We ran r2SCAN+rVV10 on Tl5Se2I (I4/mcm) and found that its hole effective mass in the ab plane is 0.51 m_0 and its hole mass parallel to the c-axis is 0.23 m_0.
When the scandium indium antimonide Sc5In2Sb (I4/mcm) is calculated with r²SCAN, the Fermi-level DOS projected onto Sc 3d orbitals (per eV per Sc atom) is 0.99, the Fermi-level DOS projected onto In 5s orbitals (per eV per In atom) is 0.011, the Fermi-level DOS projected onto In 5p orbitals (per eV per In atom) is 0.18, the Fermi-level DOS projected onto Sb 5s orbitals (per eV per Sb atom) is 0.004 and the Fermi-level DOS projected onto Sb 5p orbitals (per eV per Sb atom) is 0.054.
When ordered In0.25Al0.75As (P-43m) is calculated with r²SCAN, the average In Bader charge is 0.83 e, the average Al Bader charge is 2.07 e and the average As Bader charge is -1.76 e.
When LaMgSi3 (Cmcm) is calculated with r²SCAN, the mean atomic volume is 20.6 Å³ per atom.